First-principles data

- amorphous In-Ga-Zn oxide (In:Ga:Zn = 3:2:1), O atom (neighbours Ga at 1.93 Å (which has 4 O), In at 2.04 Å (4 O), In at 2.22 Å (5 O), Zn at 2.23 Å (5 O); 2.28 Å from the defect) at an O vacancy holding one H (charge -1; as H on metal; the missing O was bonded to 1 In, 2 Ga and 1 Zn; nearest metals Ga at 1.8 Å, Ga at 2.2 Å, In at 2.5 Å, Ga at 3.0 Å and Zn at 3.2 Å): r2SCAN ΔSCF (remark: not checked against measurements; a learned potential made the glass; it may ionize in a larger cell; metals trap two of the electrons, and in HSE06 such forms are almost never as stable as charge +1; includes a lasting rearrangement of the glass; without the cell's charged background, about 0.2 eV higher per unit of positive charge) E_B(O 1s) − ⟨E_B(O 1s, defect-free film)⟩ -0.47 eV